Calculated properties

Task: estimate the r2SCAN result for an O atom (bonded to 2 Ga and 1 Zn; 2.55 Å from the defect) (the lower in shift of 2 such) at interstitial H (charge -1; as H on metal; nearest metals Ga at 1.8 Å, In at 2.1 Å, Ga at 2.5 Å, Zn at 2.6 Å and Ga at 2.6 Å) in amorphous In-Ga-Zn oxide (In:Ga:Zn = 1:3:2) (remark: not checked against measurements; a learned potential made the glass; usually not the lowest form at this charge; without the cell's charged background, about 0.2 eV higher per unit of positive charge; with the core hole its sign may differ).
Answer: initial-state ΔBE(O 1s) vs. the O mean in the defect-free film -0.52 eV and initial-state contribution to the O 1s binding energy shift, referenced to the same atom with no defect present -0.48 eV

Q: What does ωB97X-D3(BJ) give for the homogeneous gas-phase protolytic reaction between GeCl₄ and HBr producing GeBrCl₃ and HCl?
A: The ΔS‡(298 K, 1 bar) relative to separated reactants on the singlet surface is -131.5 J/(mol K) and the ZPE contribution to ΔH‡ relative to the separated reactants on the singlet surface is -1.7 kJ mol⁻¹.

Task: estimate the CCSD(T)//PBE0-D3(BJ) result for the gas-phase reaction RhHF2 → RhF + HF (remark: not checked against measurements; spin-orbit coupling is treated only roughly; a large T1 diagnostic; the program warned about an electronic state).
Answer: ΔH_298K for the reaction 79.4 kJ mol⁻¹

Task: estimate the PBEsol on HSE06 geometries result for Rh on Al's site in alpha-Al2O3 in R-3c (charge -2, spin 1, about C3 symmetry, nucleus: Al with 6 O at 1.81 to 2.08 Å, 2.75 Å from the atom with the most spin, mean of 3 alike).
Answer: quadrupole coupling constant CQ(²⁷Al) -3.01 MHz and N↑ − N↓ in the atom's Voronoi cell -0.001 electrons

Q: What does DD-r2SCAN give for a vacancy–Sc defect pair (v_Ga–Sc_Ga) in gallium nitride (GaN) (minimum-energy configuration at every charge state) (remark: not checked against measurements)?
A: The Ω_rel for q = -2 with EF at the valence-band maximum is 8.6 Å³, the defect relaxation volume in charge state -2 at EF = E_CBM is -3.4 Å³, the change in formation energy per unit tensile biaxial strain in the (001) plane for charge state -2 with the Fermi level at the valence band maximum is -202 meV/%, the strain derivative of the defect formation energy for uniaxial stress along [100] (tensile strain positive), charge state -2, EF at the VBM, minimum over defect orientations is -81 meV/% and the max. dE_f/dε over orientations (uniaxial stress ∥ [100], tensile ε > 0, q = -2, EF = E_VBM) is -59 meV/%.

Q: What does transition-state theory on rev-vdW-DF2//r2SCAN+rVV10 give for the reaction O-H* + Ge2H6 → O-GeH3* + GeH4 (first ligand exchange; GeH3 = germyl) on hydroxylated monoclinic HfO₂(-111), with 2.3 terminal OH and 2.3 bridging OH per nm² (1.31 nm² supercell) (remark: r2SCAN+rVV10 missed its lab check on barriers)?
A: The log10 of the number of barrier crossings per second per free site from the gas at 1 Torr and 100 °C is -7.5, the log10 of the number of barrier crossings per second per free site from the gas at 1 Torr and 200 °C is -5.8, the log10 of the number of barrier crossings per second per free site from the gas at 1 Torr and 300 °C is -4.7, the log10 of the number of barrier crossings per second per free site from the gas at 1 Torr and 400 °C is -3.9, the log_10 k(100 °C) for barrier crossing by the adsorbed reactant (k in s⁻¹) is -3.1 and the log_10 k(200 °C) for barrier crossing by the adsorbed reactant (k in s⁻¹) is 0.1.

Q: What does RPBE on rescaled rev-vdW-DF2 geometries give for a layer of atomic N on the Si/Ti-terminated C54-TiSi2(131) surface (axes a < b < c, 9.5 N atoms/nm²) (remark: the same calculation in rev-vdW-DF2 missed its lab check on pure metals; the layer reconstructs the surface, and other reconstructions may be lower)?
A: The mean adsorption energy per N atom, N taken from gaseous NH₃ minus 3/2 H₂, negative if exothermic is 0.09 eV.

Q: What does HSE06 on r2SCAN geometries give for an O atom (bonded to 4 In at 2.11 to 2.44 Å) in amorphous In₂O₃ (a-In₂O₃) (defect-free, melt-quenched sample 5) (remark: such values missed their lab check; a learned potential made the glass)?
A: The C_Q(¹⁷O) is -3.17 MHz.

Q: What does ωB97M-V//PBE0-D3(BJ) give for the gas-phase reaction CH2CHNCCH2 → CH2CNH + C2H2 (remark: not checked against measurements)?
A: The ΔH_298K of reaction is 141.0 kJ mol⁻¹.

Q: What does HSE06-D3(BJ)//r2SCAN+rVV10 give for the etch step (*N)2(*NH)SiH + HF(g) → (*N)2SiHF···*NH2 (HF adding across the Si-N back bond (to *NH)) on β-Si3N4(0001) with 6.0 Si-H and 6.0 NH per nm² (1.50 nm² cell)?
A: The computed initial thin-slab band gap including surface states is 4.91 eV, the highest occupied orbital energy of the initial slab on the absolute vacuum scale is -5.74 eV, the E_LUMO − E_vac of the slab before reaction is -0.83 eV, the computed transition-state bandgap of the thin slab with surface states is 4.97 eV and the computed bandgap of the thin slab with surface states in the adsorbed-product configuration is 4.97 eV.

Task: estimate the transition-state theory on rev-vdW-DF2//r2SCAN+rVV10 result for the reaction O-SiH2Me* + H2O → O-SiHMe(OH)* + H2 (co-reactant's ligand exchange; following O-H* + SiH3Me → O-SiH2Me* + H2; the grafted Si is bonded to one O of the surface) on OH-terminated α-cristobalite SiO₂(101) with 4.9 OH nm⁻² as single silanols (1.63 nm² supercell) (remark: r2SCAN+rVV10 missed its lab check on barriers).
Answer: log10 of the number of barrier crossings per second per free site from the gas at 1 Torr and 100 °C -7.6, log10 of the number of barrier crossings per second per free site from the gas at 1 Torr and 200 °C -6.1, log10 of the number of barrier crossings per second per free site from the gas at 1 Torr and 300 °C -5.1, log10 of the number of barrier crossings per second per free site from the gas at 1 Torr and 400 °C -4.4, log_10 k(100 °C) for barrier crossing by the adsorbed reactant (k in s⁻¹) -5.2 and log_10 k(200 °C) for barrier crossing by the adsorbed reactant (k in s⁻¹) -2.0

Q: What does r2SCAN+rVV10 give for a 4-atom Bi cluster on bare Ge(100), with buckled dimers (p(2×2)) (unreacted with the surface) (remark: this method missed its lab check)?
A: The energy change on going from the flat-lying to the heaped or upright form is 0.31 eV.

Q: What does TASK give for interstitial O near the a-Al₂O₃/a-InGaZnO₄ interface (InGaZnO₄ (amorphous), 3.0 Å in from interface 2, first coordination shell 1 In + 1 O + 1 Zn at defect charge 0 vs. 1 Al + 2 In + 1 Zn at -2) (remark: one site in one model; a metastable level in HSE06; the glass itself may hold the carrier; not converged with the cell's size; its depth differs with its charge; the same calculation in HSE06 missed its lab check)?
A: The defect level (0/-1) above EV of a-InGaZnO₄ is 0.28 eV.

Task: estimate the harmonic transition-state theory on optB88-vdW//rev-vdW-DF2 result for the reaction Rh(cod)(Cp)* → Rh(cyclo[CCH2CH2CHCHCH2CH2CH])(Cp)* + H* on Rh(100) (cod: 1,5-cyclooctadiene) (remark: the same calculation in rev-vdW-DF2 missed its lab check on barriers; an adsorbate's ring lies on the surface, and has nearly left its metal; only an estimate, as no saddle converged).
Answer: log10 of the reverse rate constant in s⁻¹ at 300 °C, per site at unit coverages -9.5

Q: What does LDA give for polar orthorhombic (Pca21) ZrO2 with Ho on 6.25% of the cation sites and compensating vacancies on 1.56% of the O sites (stress-free, one quasi-random Zr30Ho2O63 cell, uniform polarization reversal through the tetragonal structure) (remark: the same calculation in r2SCAN+rVV10 missed its lab check; real films switch at far lower fields)?
A: The Ec,int from the path's maximum slope, forward direction is 8.6 MV/cm and the backward-switching intrinsic Ec, from the steepest gradient of the energy–polarization path is 8.0 MV/cm.

Q: What does r2SCAN on HSE06 geometries give for Mo on the Zr site (Mo_Zr) in monoclinic zirconia (charge -1, spin 3/2, about C1 symmetry, nucleus: O with 2 Zr at 2.04 to 2.08 Å and 1 Mo at 2.06 Å, 2.06 Å from the atom with the most spin) (remark: in a test radical the isotropic part was over 25% off the all-electron value)?
A: The isotropic hyperfine parameter a for ¹⁷O is -2.18 MHz and the ¹⁷O anisotropic hfi parameter (A∥ − a)/2 is 1.57 MHz.